formula; symmetry; system; theory; remark; density of states within about 0.2 eV of the Fermi level [states/eV per atom]
Pd6Se; R-3m; +2% uniaxial strain along [1-100]; GGA-PBEsol; doubtful: the average over energy may be far from the value at the Fermi level itself, and can even change the other way; 0.807
Nb4Ru5Ag; C2/m, monoclinic; -; r²SCAN; -; 0.553